Crystal  Symmetry  Theory  Remark  Bulk modulus [GPa]
ZrMnSb  P4/nmm  MACE-MPA-0 (machine-learned potential)  doubtful: it relaxed to a cell whose proportions differ from the given one's by over 8%  98
Ba2AgB2O6  C2/m  SevenNet-l3i5 (machine-learned potential)  -  60
Pb3Sn2HgS6  C2/m  GGA-PBEsol  -  52
ZrRuCoAl  F-43m  PET-OMat-S (machine-learned potential)  -  178
SrMgCu2As2  P-3m1  PET-MAD-S 1.6 (machine-learned potential)  -  60
V10Ru  C2/m  MACE-MPA-0 (machine-learned potential)  -  208
Pd3Cd  Pm-3m  GGA-PBEsol  -  169
KLiMg3O4  Cm  MACE-MPA-0+D3(BJ) (machine-learned potential)  -  72